Computed values

According to PET-OMAD-S (machine-learned potential), a P-on-Te substitution in TeS3 (space group Im-3m) (sublattice concentration 1/8) has a substitutional energy of -0.15 eV.
At the DFT-r2SCAN level, a Si-on-Al substitution in ordered In0.5Ga0.25Al0.25P (space group P3m1) (sublattice concentration 1/4) (remark: doubtful: it includes the strain energy of another functional's geometry) shows a substitutional energy of 2.03 eV.
At the SevenNet-l3i5 (machine-learned potential) level, a Ta-on-Ti substitution (site 3 of 3) in ordered Zr0.25Ti0.75O2 (space group Pm) (sublattice concentration 1/6) (remark: doubtful) shows a substitutional energy of 0.62 eV.
At the PBE+D3(BJ) level, In substituting for W in 3R-WS2 (space group R3m) (1 in 16) shows a substitutional energy of 5.16 eV.
According to r2SCAN+SOC, a Br-on-S substitution in ordered SnS0.5Se0.5 (space group Pmn2_1) (sublattice concentration 1/8) (remark: doubtful: it includes the strain energy of another functional's geometry) has a substitutional energy of 0.53 eV.
According to MACE-MPA-0 (machine-learned potential), a Mn-on-Cr substitution in L21 AlCo2Cr (sublattice concentration 1/8) has a substitutional energy of -0.49 eV.
At the MS2 level, a S-on-N substitution (site 4 of 4) in α-Si3N4 (sublattice concentration 1/16) (remark: doubtful: it includes the strain energy of another functional's geometry) shows a substitutional energy of 5.09 eV.
At the DFT-r2SCAN level, a Cd-on-Al substitution (next to 7 Al and 5 Ni) in Al5Ni3 (space group C2/m) (sublattice concentration 1/20) shows a substitutional energy of 1.28 eV.
According to DFT-PBEsol, a Se-on-Te substitution (site 3 of 3) in a sheet of ordered HfTe1.5S1.5 (in-plane biaxial strain ε = +1%, substitution fraction 1/12) (remark: doubtful) has a substitutional energy of -0.49 eV.
At the DFT-r2SCAN level, Sb substituting for Si in kalsilite (KAlSiO4) (space group P63) (1 in 6) (remark: doubtful) shows a substitutional energy of 6.86 eV.
According to DFT-PBEsol, a B-on-Si substitution (site 3 of 5) in ordered Sn0.375Si0.625 (space group P3m1) (sublattice concentration 1/20) (remark: doubtful: it includes the strain energy of another functional's geometry) has a substitutional energy of 0.46 eV.
At the DFT-PBEsol level, a Ru-on-Co substitution in CoRh (space group P-6m2) (sublattice concentration 1/18) shows a substitutional energy of 0.05 eV.
At the LAK level, a Mn-on-Fe substitution in Al9Fe2Ba (space group P6/mmm) (sublattice concentration 1/4) (remark: doubtful: it includes the strain energy of another functional's geometry) shows a substitutional energy of -0.29 eV.
At the PET-OMat-S (machine-learned potential) level, a Sb-on-Bi substitution in Bi2Mg2Ca (space group P-3m1) (sublattice concentration 1/12) shows a substitutional energy of -0.47 eV.
According to DFT-PBE, Bi substituting for Ir in IrO2 (space group P42/mnm) (1 in 8) (remark: doubtful: it includes the strain energy of another functional's geometry) has a substitutional energy of 1.14 eV.
At the MACE-MPA-0 (machine-learned potential) level, a Fe-on-Ni substitution (site 3 of 3) in Al3CuNi (space group P3m1) (sublattice concentration 1/9) shows a substitutional energy of 0.52 eV.
At the PBE+D3(BJ) level, Se substituting for S (site 4 of 4) in NbWMo2S8 (space group Pmm2) (1 in 16) shows a substitutional energy of 0.58 eV.
According to DFT-PBEsol, a C-on-N substitution (next to 3 Cr and 3 W) in CrMoW2N4 (space group Cm) (sublattice concentration 1/12) has a substitutional energy of 0.40 eV.
At the rev-vdW-DF2 level, an I-on-S substitution (next to 3 Ta) in MoTaS4 (space group P-6m2) (sublattice concentration 1/16) (remark: doubtful: it includes the strain energy of another functional's geometry) shows a substitutional energy of 0.90 eV.
At the PBE+D3(BJ) level, Sn substituting for Ge (site 1 of 2) in Si5C2Ge3 (space group C2) (1 in 9) (remark: doubtful: it includes the strain energy of another functional's geometry) shows a substitutional energy of 0.47 eV.
At the optB88-vdW level, a Nb-on-Sc substitution in ScSrB4C4 (space group P4/m) (sublattice concentration 1/4) (remark: doubtful: it includes the strain energy of another functional's geometry) shows a substitutional energy of 2.35 eV.
According to DFT-PBE, S substituting for N in Ge3N4 (space group I-43d) (1 in 16) (remark: doubtful) has a substitutional energy of 2.49 eV.
According to LAK, Hg substituting for Cd in zinc-blende CdTe (space group F-43m) (1 in 16) (remark: doubtful: it includes the strain energy of another functional's geometry) has a substitutional energy of 1.22 eV.
At the PW91 level, a Cl-on-S substitution (site 3 of 5) in Zn6S5Se (space group P3m1) (sublattice concentration 1/20) (remark: doubtful: it includes the strain energy of another functional's geometry) shows a substitutional energy of 1.37 eV.
According to DFT-PBEsol, a Sb-on-Pb substitution in A15 PbNb3 (sublattice concentration 1/8) has a substitutional energy of -1.60 eV.
At the DFT-PBEsol level, a P-on-C substitution in ordered Ta1.5Nb1.5CB2 (space group P-3m1) (sublattice concentration 1/6) shows a substitutional energy of 0.64 eV.
At the DFT (LDA) level, a Ge-on-P substitution (next to 3 Ga and 1 In) in Ga5InP3As3 (space group Pm) (sublattice concentration 1/6) (remark: doubtful: it includes the strain energy of another functional's geometry) shows a substitutional energy of 1.29 eV.
At the PBE+D3(BJ) level, an As-on-S substitution (site 3 of 4) in ordered W0.5Mo0.5S2 (space group R3m) (+1% (0001) epitaxial strain, dopant fraction 1/16) shows a substitutional energy of 2.03 eV.
According to SevenNet-0+D3(BJ) (machine-learned potential), a Zn-on-Ga substitution (site 2 of 3) in ordered In0.25Ga0.75Se (space group P3m1) (sublattice concentration 1/12) has a substitutional energy of 0.55 eV.
According to DFT-PBE, a C-on-N substitution (site 3 of 3) in ordered Hf0.25Zr0.75N (space group Pmmm) (sublattice concentration 1/16) has a substitutional energy of 1.30 eV.
According to SevenNet-0 (machine-learned potential), Mn substituting for V in VWN2 (space group Imm2) (1 in 8) has a substitutional energy of 1.36 eV.
At the DFT-PBEsol level, O substituting for C in Ti4CN3 (space group Pm-3m) (1 in 4) (remark: doubtful) shows a substitutional energy of -3.76 eV.